crystal, space group, system, theory, remark, result
Ag2 S2 Se1 Te1, #36, "(010)-oriented surface, 12.6 Å thin film", HSE, -, calculated smallest direct gap 2.218 eV
Cu1 O3 Sr2, #71, "bismuth-on-strontium substitution (Bi_Sr), 1-in-10 replacement", r²SCAN, -, "near-Fermi-level density of states (DOS, window half-width ≈ 0.4 eV) 0.179 states/eV per atom"
K1 Se1, #189, "neutral native potassium interstitial (K_i), K-rich limit, 36-atom supercell", GGA-PBEsol, -, ΔEf -0.7 eV
Al1 Mg2 Pd4 Y1, #166, "(10-10)-oriented surface, 3.9 Å thin film", GGA-PBEsol, doubtful, "near-Fermi-level density of states (DOS, window half-width ≈ 0.2 eV) 0.439 states/eV per atom"
Ga4Al2N3P3, P2, "Zn substituting for Al (site 1 of 2), 1 in 8", HSE, doubtful, substitution energy 2.1 eV
Ca3 Cu2 P4 Zn2, #164, "neutral antisite zinc on the calcium sublattice (Zn_Ca) (next to 6 Cu and 6 P), simulation box of 33 atoms", r2SCAN+D4, -, calculated HOMO-LUMO energy gap ΔEHL 0.000 eV
Ga3 Mn1 Y2, #194, "(10-10)-oriented surface, 14.3 Å thin film", HSEsol, -, "near-Fermi-level density of states (DOS, window half-width ≈ 0.2 eV) 0.361 states/eV per atom; spin polarisation of the electronic states near the Fermi level 27.77 %; max. atomic spin moment ms 4.181 μB"
L12 CrPt3, -, "gallium-on-platinum substitution (Ga_Pt), 1-in-24 replacement", GGA-PBEsol, doubtful, substitution energy -0.9 eV
KNaGdTaO5, P4/nmm, "(100) surface, 8.5 Å film", HSE, -, E_vac − E_VBM 5.0 eV
Ag1 Ge1 P3 Si1, #8, "(010)-oriented surface, 7.5 Å thin film", HSE, -, calculated smallest direct gap 0.906 eV
Ir4 Li3 Na1 Sn4 Ti4, #215, -, SCAN+rVV10, -, conduction-band effective mass 0.85 m_0
SrPd2Sb, Pnma, "(100) surface, 11.6 Å film", HSE, -, work function 4.1 eV
O8 Si3 Zn2, #12, "neutral missing oxygen atom (v_O) (next to 1 Si), 39-atom supercell, referenced to the pure elements", r²SCAN, -, ΔEf 4.4 eV
LaTiSb2, P4/nmm, -, HSEsol, -, calculated energy band gap 0.0 eV
Cd1 F6 Zr1, #225, "(001)-oriented surface, 8.4 Å thin film", HSE, -, calculated smallest direct gap 7.789 eV
Ac1 K1 Se1 Te1, #160, "bismuth-on-selenium substitution (Bi_Se), 1-in-7 replacement", SOGGA11, -, total spin magnetic moment of the cell 1 μB; max. atomic spin moment ms 0.269 μB
Bi1 Ni1 Te1, #31, "aluminum-on-nickel substitution (Al_Ni), 1-in-8 replacement", r²SCAN, -, lattice parameter a 4.028 Å; length of lattice vector b 5.467 Å; c 6.544 Å; mean dopant-site bond length (CN = 6) 2.813 Å; per-atom volume change ΔV/V0 2.876 %
Pd1 Sn1 U1, #194, "neutral missing uranium atom (v_U), simulation box of 36 atoms", GGA-PBEsol, -, mean outward displacement of first-shell atoms from the defect site -0.019 Å; maximum host-atom displacement Δr_max 0.164 Å
Al2 Sc1, #65, "neutral native aluminum interstitial (Al_i), Al-rich limit, 72-atom supercell", GGA-PBEsol, -, ΔEf 2.5 eV
Pt1 S6 Se2 Sn3, #156, "phosphorus-on-selenium substitution (P_Se) (next to 3 Pt), 1-in-6 replacement", rVV10, doubtful, total spin magnetic moment of the cell 0.413 μB; max. atomic spin moment ms 0.109 μB
Ce1 Ni1 Sb2, #129, "(100)-oriented surface, 13.0 Å thin film", mTASK, -, "near-Fermi-level density of states (DOS, window half-width ≈ 0.2 eV) 1.121 states/eV per atom"
B1 La1 Ni1 Rh2, #10, "cobalt-on-nickel substitution (Co_Ni), 1-in-6 replacement", GGA-PBEsol, -, substitution energy 0.3 eV
Al1 Au8 Pd2, #12, -, PET-MAD-S 1.6 (machine-learned potential), -, Voigt–Reuss–Hill shear modulus 21.41 GPa; polycrystalline Young's modulus (Hill) 60.69 GPa; Hill-averaged Poisson ratio 0.418; isotropic aggregate VP 3.055 km/s; polycrystalline shear wave velocity 1.149 km/s; Debye temperature from elastic constants 151.2 K
Al1 Ca1 Si1, #109, -, HSE, -, "near-Fermi-level density of states (DOS, window half-width ≈ 0.2 eV) 0.282 states/eV per atom"